PBEsol+DMFT at 600 K, paramagnetic run on alpha-CoV2O6 in C2/m finished: largest single-axis instantaneous local moment from dynamical mean-field theory = 2.86 Bohr magnetons, max. long-lived local moment m_z (DMFT, PM phase) = 2.82 Bohr magnetons, paramagnetic DFT+DMFT gap = 2.16 eV
r²SCAN+U run on Li5Ni3Mn2O10 in P-1 finished: maximum local magnetic moment = 2.61 Bohr magnetons, J_s = 0.00 T, energy change from FM to the most stable non-FM ordering = -9.6 meV per magnetic atom
HSE run on BiInO3 in Pna21 finished: calculated band gap = 4.15 eV
r²SCAN+U run on α-Fe2O3 finished: net magnetization = 0.00 Bohr magnetons per atom [observed: saturation moment per atom 0.002 μB (α (hematite), in a saturating field, along perpendicular to [111], weak ferromagnetic moment of canted antiferromagnet)]